Calculated properties

r²SCAN run on HfCu4Si2 (P42/mnm) finished: Fermi-level DOS including spin-orbit effects = 0.32 per eV per atom, cohesive energy Ec including the spin-orbit interaction = 4.74 eV/atom